Cu₅S₂SeTe₂ (space group R3m) was studied in optB86b-vdW, where its N(E) within ~0.2 eV of EF equals 0.757 states/eV per atom.